{"compound": "TaMn2B4", "space_group": "Immm", "system": "double counting: fixed, bands: r2scan, kelvin: 600", "method": "r2SCAN+DMFT at 600 K with a fixed double counting", "magnetic-ion PDOS normalized to the total DOS at the poorer DMFT gap edge (0 when the gap is absent or determined by a wide band) [%]": 0.00}
{"compound": "Mg2GaSbN4", "space_group": "No. 31", "method": "r2SCAN", "density [g/cm^3]": 4.79, "energy above the convex hull of competing phases [meV/atom]": 0, "cohesion energy [eV/atom]": 4.06}
{"compound": "Tb2MgS4", "space_group": "No. 227", "method": "r2SCAN", "remark": "4f moments left out", "magnetic moment per atom [μ_B/atom]": 0.00}
{"compound": "MnCoIr2", "space_group": "P63/mmc", "method": "r2SCAN", "largest site-resolved magnetic moment [μB]": 3.64, "saturation magnetic polarisation Js [T]": 0.00, "magnitude of the spin polarization at the Fermi level [%]": 0.00, "min(E_non-FM) − EFM [meV per magnetic atom]": -165}